aqueous [Te(C2H3O2)(OH)3(H2O)], distorted square pyramidal, singlet, ligand bound by 1 carboxyl O; ligand, in any protonation state: acetate | ωB97M-V/SMD//B3LYP-D4 with no outer waters | Wiberg bond index between Te and the carboxyl O of the ligand 0.26 | lowest Wiberg index between tellurium and a hydroxo ligand 0.69 | maximum Te–OH Wiberg bond index 0.80 | Te–OH2 Wiberg bond index 0.10